{"formula": "m-ZrO2", "case": "Zr interstitial (Zr(i)), charge +1, spin 1/2, about C1 symmetry, nucleus: Zr with 7 O at 2.06 to 2.33 Å and 1 Zr at 2.57 Å, 2.57 Å from the atom with the most spin", "xc": "PBEsol on HSE06 geometries", "remark": "hardly checked against measurements for such a metal; the orbital term is left out, and may be large; the isotropic part lacks core polarization", "axial ⁹¹Zr hyperfine coupling b (A∥ = a + 2b) [MHz]": 2.56}